Crystal, Space group, System, Method, Result, experiment
HfTaNb4N6, P3m1, -, PET-OMat-S (machine-learned potential), C44 163.6 GPa, -
α-Hg₂MoO₄, -, +2.4% [001] uniaxial strain, r2SCAN+rVV10, hole effective mass (harmonic mean over directions) 0.570 m_0; energy difference ΔE with respect to the unstrained lattice 1.743 meV per atom; uniaxial stress σ (positive in tension) 1.552 GPa, -
silver iodide (AgI), F4̄3m, -, PBE+D3(BJ), direction-averaged optical dielectric constant 5.127, electronic permittivity = 4.72 (zinc blende)
intermetallic Fe₂Co₃Ni₃, P4mm, -1.5% [110] uniaxial strain, DFT (PBEsol), unit-cell parameter a 3.457 Å; cell length c 7.022 Å; ρ 9.193 g cm⁻³; avg. NN distance rNN 2.428 Å; shortest Fe nearest-neighbour distance 2.428 Å; maximum distance from Fe to its first-shell neighbors 2.483 Å, -